Compound & Space group & Method & Theoretical band gap [eV] \\
\hline
RbAu & Fm-3m & PBEsol & 2.11 \\